Calculated properties

Q: What does r²SCAN molecular dynamics give for the recoil ejection of O from the surface of fluorinated bixbyite In2O3(111), with 10.1 F per nm² (kick along the outward normal to the O atom, which has 4 O-In bonds to the surface and lies 2.36 Å below the highest atom, 1.78 nm² cell at 0 K, one trajectory after a recoil of 8.522 eV)?
A: The restoring force F acting on the recoiling O atom at 66.39 fs is 0.42 eV/Å and the restoring force F acting on the recoiling O atom at 84.39 fs is 0.19 eV/Å.

Q: What does r²SCAN molecular dynamics give for the recoil ejection of O from the surface of (0001) surface of ruthenium, initially bare, with 7.9 oxygen atoms added per square nanometer (kick along the outward normal to the O atom, which has 3 O-Ru bonds to the surface and is outermost, 0.76 nm² cell at 0 K, one trajectory after a recoil of 5.819 eV)?
A: The restoring force F acting on the recoiling O atom at 6.74 fs is 4.77 eV/Å, the restoring force F acting on the recoiling O atom at 15.64 fs is 3.14 eV/Å, the restoring force F acting on the recoiling O atom at 29.13 fs is 1.16 eV/Å, the restoring force F acting on the recoiling O atom at 43.7 fs is 0.60 eV/Å and the restoring force F acting on the recoiling O atom at 67.7 fs is 0.21 eV/Å.